Calculated properties

hybrid DFT (HSE06) predicts that substitutional cobalt in germanium (at the measured lattice, charge -1, spin 1, about C3v symmetry, nucleus: Ge with 4 Ge at 2.45 to 2.47 Å, 3.97 Å from the atom with the most spin, mean of 3 alike) (remark: sensitive to the k-mesh; the isotropic part lacks core polarization) has an isotropic ⁷³Ge hyperfine coupling a of -4.56 MHz and an axial ⁷³Ge hyperfine coupling b (A∥ = a + 2b) of 0.47 MHz.
PBEsol on HSE06 geometries gives an osmium substitutional on germanium in rutile germanium dioxide (charge +1, spin 3/2, about D2h symmetry, nucleus: Ge with 6 O at 1.85 to 1.90 Å, 3.47 Å from the atom with the most spin, mean of 4 alike) (remark: the ground state is unsure; not a gapped ground state in this method; the isotropic part lacks core polarization) an isotropic ⁷³Ge hyperfine coupling a of -1.59 MHz and an axial ⁷³Ge hyperfine coupling b (A∥ = a + 2b) of -0.14 MHz.
hybrid DFT (HSE06) gives a gallium substitutional on silicon complexed with a missing silicon atom in zincblende Si0.5Ge0.5 (an ordered alloy, charge 0, spin 1/2, about C1 symmetry, nucleus: Ge with 3 Si at 2.40 to 2.41 Å, with the most spin) (remark: the isotropic part lacks core polarization) an isotropic ⁷³Ge hyperfine coupling a of -140 MHz and an axial ⁷³Ge hyperfine coupling b (A∥ = a + 2b) of -19.8 MHz.